Calculated properties

[RPBE//rev-vdW-DF2] elementary step cyclo[CH(SiI₂)CHCHCHCH]* → cyclo[CH(SiI)CHCHCHCH]* + I* over Si-terminated MoSi₂(112) (tetragonal phase) (remark: not checked against measurements; the surface itself rearranges): energy change of the surface reaction, each species adsorbed on its own = -0.56 eV
[RPBE//rev-vdW-DF2] reaction Al(CH3CH(CH2)CH3)(acac)* → Al(acac)* + CH3CH(CH2)CH3* on Al-terminated RuAl(100), acac: acetylacetonate (remark: this method puts whole depositions too far uphill): energy change of the surface reaction, each species adsorbed on its own = 0.72 eV
[ωB97M-V//r2SCAN+rVV10] a-Si₃N₄ surface at coverages of 4.3 nm⁻² for F and 4.3 nm⁻² for NH, reaction BuSH → SBu* + H* (by S-H scission, opening one of the surface's Si-N bonds; BuSH = butanethiol), 1.16 nm² supercell (remark: not checked against measurements; its edge-sharing tetrahedra may be unusually reactive; one patch of a glass that a learned potential made; the slab has a lower form): energy change of reaction from isolated reactants to adsorbed products = -0.62 eV
[optB88-vdW//rev-vdW-DF2] AlH₂(Me-amd)* → AlH₂* + Me-amd* over Ru(0001), Me-amd: N,N'-dimethylacetamidinate (remark: this method puts whole depositions too far uphill): energy change of the surface reaction, each species adsorbed on its own = 0.37 eV
[RPBE//rev-vdW-DF2] *AlH₂F → *AlHF + *H on the Al/Co-terminated CoAl(110) facet (remark: this method puts whole depositions too far uphill): energy change of the surface reaction, each species adsorbed on its own = -0.19 eV
[rev-vdW-DF2] CF₃C(O)CO(ads) → CF₃CO(ads) + CO(ads) on Rh(211) (remark: not checked against measurements): energy change of the surface reaction, each species adsorbed on its own = -1.05 eV
[optB88-vdW//rev-vdW-DF2] *SiHF₂ → *SiHF + *F on the Ni/Si-terminated NiSi(111) facet (remark: not checked against measurements): energy change of the surface reaction, each species adsorbed on its own = -0.34 eV
[RPBE//rev-vdW-DF2] reaction CHCHCHC* → CHCHCH* + C* on Si-terminated C54-TiSi₂(111) (remark: not checked against measurements; the surface itself rearranges): energy change of the surface reaction, each species adsorbed on its own = -0.07 eV
[r2SCAN+rVV10//rev-vdW-DF2] elementary step NH₃* + Br* ⟶ NH₂* + HBr* on Br-precovered Mo(110) at 3.6 Br per nm², surface cell area 1.12 nm² (remark: not checked against measurements): energy change of the surface reaction, each species adsorbed on its own = 1.68 eV
[ωB97M-V//r2SCAN+rVV10] amorphous SiO2 with 4.1 OH per nm², reaction O-H* + Ru(EtCp)2 → O-Ru(EtCp)* + EtCpH (Ru(EtCp)2 = bis(ethylcyclopentadienyl)ruthenium) at a full inhibitor layer of butyltrihydroxysilane (bound by Si(nBu)(OH)3 + H* → SiC4H11O2* + H2O; 2.8 per nm²), less one molecule per cell,, 1.45 nm² cell (remark: not checked against measurements; one patch of a glass that a learned potential made; the separated products may be too high; the slab has a lower form): ΔEr for non-interacting reactants going to non-interacting products = 1.37 eV
[HSE06-D3(BJ)//r2SCAN+rVV10] otherwise clean Si0.75Ge0.25(001)-2×1, strained to the lattice of Si (−1.0%), reaction H* + H* → H2(g) (recombinative desorption) at the two atoms of one dimer (Si-H and Ge-H), 2.36 nm² cell (remark: not checked against measurements; one random arrangement of the alloy; other bonds change too; the surface rearranged as it relaxed): overall reaction energy, products separated = 1.55 eV, surface reaction energy excluding product desorption = 1.45 eV, energy required to desorb the gaseous product = 0.11 eV
[RPBE//r2SCAN+rVV10] otherwise H-terminated Si(001)-(2×1) with rebonded SB steps, reaction SiCl2(g) → SiCl2* (addition to dangling bonds; the Si atom bridges the two sites) at the two atoms of the upper terrace's last dimer (bare Si and bare Si), 4.73 nm² surface cell (remark: not checked against measurements): E(product) − E(separated reactants) = -2.03 eV
[r2SCAN+rVV10] clean (100) surface of TiN, reaction MoCl5 → MoCl4* + Cl* at a full inhibitor layer of acetic acid (bound by AcOH → C2H3O2* + ½ H2; 5.6 per nm²), 1.78 nm² supercell (remark: not checked against measurements; a product has no bond to the surface, and might desorb; its electronic state is in doubt): energy change of reaction from isolated reactants to adsorbed products = -0.07 eV
[r2SCAN+rVV10] clean Si(001)-(2×1) surface with one Sb substituted just below the reaction site, reaction AsH3(g) → AsH2* + H* (dissociative adsorption) at the two atoms of one dimer (bare Si and bare Si), 2.36 nm² surface cell (remark: not checked against measurements): E(product) − E(separated reactants) = -2.28 eV, reaction energy for the lowest-energy site found, from separated reactants to product = -2.49 eV
[r2SCAN+rVV10] bare W(110) surface, reaction [C4H10O3P]* + MoCl5 → Cl* + [C4H10O3P]MoCl4* at a full inhibitor layer of butylphosphonic acid (bound by BuPO3H2 → PC4H10O3* + ½ H2; 5.4 per nm²), less one molecule per cell,, 1.48 nm² supercell (remark: not checked against measurements; the reference layer relaxed to a lower form): energy change of reaction from isolated reactants to adsorbed products = -3.29 eV
[optB88-vdW//r2SCAN+rVV10] bare Co(0001) surface, reaction HfCl4 → HfCl3* + Cl* at a full inhibitor layer of acetylacetone (enol) (bound by Hacac → C5H7O2* + ½ H2; 2.7 per nm²), less one molecule per cell,, 1.47 nm² supercell (remark: not checked against measurements): energy change of reaction from isolated reactants to adsorbed products = -1.61 eV